Within r2SCAN, HfP$_6$Sc$_3$Ta$_2$ (#12) (constrained to the Sc$_3$HfZr$_2$P$_6$ lattice) is found to have an average nearest-neighbor distance of 2.586 Å and an average nearest-neighbor distance at the 6-coordinate Ta site of 2.597 Å.

NaCa2SbO (P4/mmm) (on the lattice of NaCa2AsO) was studied in r2SCAN, where its average nearest-neighbor distance equals 2.469 Å and its average nearest-neighbor distance at the 12-coordinate Sb site equals 3.253 Å.

ordered BaLaIn$_{0.5}$Ga$_{1.5}$Al$_2$ (#107) (constrained to the Ba$_2$Sr$_2$InGa$_3$Al$_4$ lattice) was studied in PBEsol, where its average nearest-neighbor distance equals 2.915 Å and its average nearest-neighbor distance at the 8-coordinate La site equals 3.239 Å.

ordered Sr$_{1.5}$Ca$_{0.5}$Mg (#123) (constrained to the Ba$_3$CaMg$_2$ lattice) was studied in r2SCAN, where its average nearest-neighbor distance equals 3.843 Å and its mean distance between the Sr site and its first-shell neighbors equals 4.061 Å.

Within r2SCAN, ordered In$_{0.25}$Al$_{0.75}$P$_{0.75}$As$_{0.25}$ (#25) (constrained to the GaAl$_3$P$_3$As lattice) is found to have an average nearest-neighbor distance of 2.365 Å and an average nearest-neighbor distance at the 4-coordinate In site of 2.485 Å.

AcLaRb$_2$Se$_4$ (#10) (constrained to the K$_2$AcLaSe$_4$ lattice) was studied in r2SCAN, where its average nearest-neighbor distance equals 3.131 Å and its average nearest-neighbor distance at the 6-coordinate Rb site equals 3.411 Å.

CoHfNiTi (#38) (constrained to the HfZrCoNi lattice) was studied in r2SCAN, where its average nearest-neighbor distance equals 2.619 Å and its average nearest-neighbor distance at the 7-coordinate Ti site equals 2.662 Å.

Within r2SCAN, Ti2N (P-3m1) (+2.4% shear strain between [11-20] and [1-100]) is found to have an average nearest-neighbor distance of 2.068 Å, a minimum distance from N to its nearest neighbors of 2.068 Å and a maximum distance from N to its first-shell neighbors of 2.112 Å.

LiRbS (#187) (constrained to the RbLiSe lattice) was studied in PBEsol, where its average nearest-neighbor distance equals 2.870 Å and its average nearest-neighbor distance at the 3-coordinate S site equals 2.532 Å.

Within HSE06, Au$_3$SSe$_3$V (#160) (constrained to the Ag$_3$VSSe$_3$ lattice) is found to have an average nearest-neighbor distance of 2.389 Å and an average nearest-neighbor distance at the 4-coordinate Au site of 2.591 Å.

MoPt3 (Pm-3m) (on the lattice of CrPt3) was studied in r2SCAN, where its average nearest-neighbor distance equals 2.755 Å and its average nearest-neighbor distance at the 12-coordinate Mo site equals 2.755 Å.

Li3LaSb2 (P-3m1) (on the lattice of Li3LaBi2) was studied in HSE06, where its average nearest-neighbor distance equals 2.928 Å and its average nearest-neighbor distance at the 10-coordinate Sb site equals 3.128 Å.

Ga$_2$IrSc (#63) (uniaxial strain ∥ [010]: +3%, transverse dimensions constant) was studied in r2SCAN, where its average nearest-neighbor distance equals 2.621 Å, its minimum distance from Ga to its nearest neighbors equals 2.550 Å and its maximum distance from Ga to its first-shell neighbors equals 3.273 Å.

SeZn (#156) (constrained to the ZnS lattice) was studied in r2SCAN, where its average nearest-neighbor distance equals 2.333 Å and its average nearest-neighbor distance at the 4-coordinate Se site equals 2.334 Å.

ordered Cs$_{0.5}$K$_{0.5}$Cl (#166) (constrained to the CsAgCl$_2$ lattice) was studied in HSE06, where its average nearest-neighbor distance equals 2.884 Å and its average nearest-neighbor distance at the 2-coordinate K site equals 2.728 Å.

Within r2SCAN+D3(BJ), GaLa$_2$SbTe$_6$ (#8) (constrained to the La$_2$InSbTe$_6$ lattice) is found to have an average nearest-neighbor distance of 2.900 Å and an average nearest-neighbor distance at the 3-coordinate Ga site of 2.622 Å.

B$_2$Y$_3$ (#166) (constrained to the Y$_3$C$_2$ lattice) was studied in r2SCAN+D3(BJ), where its average nearest-neighbor distance equals 2.534 Å and its average nearest-neighbor distance at the 6-coordinate B site equals 2.586 Å.

Y3Mg (Pm-3m) (on the lattice of Y3Al) was studied in PBEsol, where its average nearest-neighbor distance equals 3.333 Å and its average nearest-neighbor distance at the 12-coordinate Mg site equals 3.333 Å.

Within HSE06, In$_2$MnS$_2$Se$_2$ (#1) (constrained to the MnGa$_2$S$_2$Se$_2$ lattice) is found to have an average nearest-neighbor distance of 2.438 Å and an average nearest-neighbor distance at the 4-coordinate In site of 2.498 Å.

AuCuLa$_2$ (#38) (constrained to the La$_2$PtAu lattice) was studied in r2SCAN, where its average nearest-neighbor distance equals 3.013 Å and its average nearest-neighbor distance at the 9-coordinate Cu site equals 3.100 Å.

Within r2SCAN, F$_4$Tl$_2$V (#139) ((001) in-plane biaxial strain of +2.4%, no out-of-plane cell relaxation) is found to have an average nearest-neighbor distance of 2.305 Å, a minimum distance from V to its nearest neighbors of 2.063 Å and a maximum distance from V to its first-shell neighbors of 2.116 Å.

Cs$_2$F$_5$MoO (#107) ((001) in-plane biaxial strain of -3.6%, no out-of-plane cell relaxation) was studied in HSE06, where its average nearest-neighbor distance equals 2.169 Å, its minimum distance from Mo to its nearest neighbors equals 1.688 Å and its maximum distance from Mo to its first-shell neighbors equals 1.688 Å.

Na2CuPS4 (I-4) (on the lattice of Ag2CuPS4) was studied in r2SCAN, where its average nearest-neighbor distance equals 2.208 Å and its average nearest-neighbor distance at the 4-coordinate Na site equals 2.616 Å.

Ge$_5$Si (#119) ((001) in-plane biaxial strain of +1.6%, no out-of-plane cell relaxation) was studied in HSE06, where its average nearest-neighbor distance equals 2.456 Å, its minimum distance from Ge to its nearest neighbors equals 2.439 Å and its maximum distance from Ge to its first-shell neighbors equals 2.477 Å.

Within r2SCAN, AgBrCl$_3$RbTl$_2$ (#6) (constrained to the RbKTl$_2$BrCl$_3$ lattice) is found to have an average nearest-neighbor distance of 2.907 Å and an average nearest-neighbor distance at the 6-coordinate Ag site of 3.154 Å.

Within r2SCAN, Al$_3$BCr$_8$ (#89) (constrained to the W$_8$Al$_3$B lattice) is found to have an average nearest-neighbor distance of 2.309 Å and an average nearest-neighbor distance at the 6-coordinate Cr site of 2.453 Å.

HfS$_6$TiZr (#156) (uniaxial [11$\bar{2}$0] strain of +1.5%) was studied in rVV10 (remark: doubtful: the cells may differ in a second way, such as a distortion that only some of them made, so their differences needn't come from the stated change), where its average nearest-neighbor distance equals 2.514 Å, its minimum distance from Ti to its nearest neighbors equals 2.405 Å and its maximum distance from Ti to its first-shell neighbors equals 2.565 Å.

Within rev-vdW-DF2, PSi (#160) (uniaxial strain ∥ [1$\bar{1}$00]: +3%, transverse dimensions constant) is found to have an average nearest-neighbor distance of 2.292 Å, a minimum distance from Si to its nearest neighbors of 2.291 Å and a maximum distance from Si to its first-shell neighbors of 2.374 Å.

KMgAsCl6 (P312) (on the lattice of KMgSbCl6) was studied in r2SCAN, where its average nearest-neighbor distance equals 2.613 Å and its average nearest-neighbor distance at the 6-coordinate As site equals 2.535 Å.

Within r2SCAN, Ga$_2$SiSnSr$_3$ (#44) (under +2.25% shear between [001] and [100]) is found to have an average nearest-neighbor distance of 2.874 Å, a minimum distance from Sn to its nearest neighbors of 2.657 Å and a maximum distance from Sn to its first-shell neighbors of 2.674 Å.

AsCsHK (#156) (constrained to the CsKPH lattice) was studied in HSE06, where its average nearest-neighbor distance equals 2.474 Å and its mean distance between the As site and its first-shell neighbors equals 1.555 Å.

HfVI6 (C2/m) (+1.5% biaxial strain in the (0001) plane, other dimensions held) was studied in r2SCAN+D3(BJ), where its average nearest-neighbor distance equals 2.832 Å, its minimum distance from Hf to its nearest neighbors equals 2.844 Å and its maximum distance from Hf to its first-shell neighbors equals 2.844 Å.